Simulation summary

Ca1 Cu2 Ge1 Te4 (I-42m); r²SCAN-L (remark: doubtful); CBM effective mass: 0.56 mₑ
Rh2 Sc1 Te2 Y1 (P-4m2); r2SCAN; CBM effective mass: 0.25 mₑ
calcium dicarbide (CaC2) (I4/mmm); PBEsol; CBM effective mass: 0.43 mₑ
Hf2 Pt1 S6 (C2/m), P = 6 GPa; HSE06+D3(BJ) (remark: doubtful); CBM effective mass: 0.39 mₑ
Ga3Al3Sb2PAs3 (Cm), -1.5% uniaxial strain along [100]; optB88-vdW; CBM effective mass: 0.21 mₑ
Bi2 O6 Pb1 (P-31m); r2SCAN; CBM effective mass: 0.39 mₑ
C4H9N5 (C2/c), (001) plane strained biaxially by -1.5%; SG4; CBM effective mass: 4.46 mₑ
Al1 K1 S1 Te1 (I2_12_12_1), using the AgAlSTe cell parameters; r2SCAN; CBM effective mass: 0.43 mₑ
YNiSb (F-43m), -1.6% biaxial strain in the (001) plane; LDA (remark: doubtful: the gap is so narrow that the bands may be inverted); CBM effective mass: 0.75 mₑ
pyrochlore bismuth tin oxide; PBEsol; CBM effective mass: 0.38 mₑ
SiTe (Cmc21); rev-vdW-DF2; CBM effective mass: 0.20 mₑ
Ba6 K3 O3 P2 Sb1 (C2/m); LDA; CBM effective mass: 0.17 mₑ
alpha-krypton(II) fluoride (I4/mmm), P = 1.5 GPa; HSE06+D3; CBM effective mass: 1.02 mₑ
C15H15N3O2 (P-1), P = 4 GPa; HISS; CBM effective mass: 1.77 mₑ
As1 Cd1 O1 Y1 (P4/nmm); r2SCAN; CBM effective mass: 0.18 mₑ
B2 Ga1 In1 N4 (P3m1); LDA; CBM effective mass: 0.36 mₑ
Ba2 O8 Pb4 Ti1 (I4/mmm); r2SCAN; CBM effective mass: 0.44 mₑ
Ba2CdAs2 (Ibam), on the lattice of Ba2MgAs2; r2SCAN; CBM effective mass: 0.55 mₑ
Cd1 O6 Sn2 Zn1 (R3); r2SCAN; CBM effective mass: 0.20 mₑ
Al2 Ca2 Se5 (P-3m1); HLE16; CBM effective mass: 0.29 mₑ
calcium metatantalate (CaTa2O6) (P4/mmm); revTPSS (remark: doubtful); CBM effective mass: 0.41 mₑ
Ir1 K1 Se2 (R-3m); r2SCAN; CBM effective mass: 0.34 mₑ
Be1 K2 Se3 Si1 Te1 (P1); BEEF-vdW; CBM effective mass: 1.19 mₑ
Xe (Im-3m), at 2 GPa; LDA+SOC; CBM effective mass: 0.32 mₑ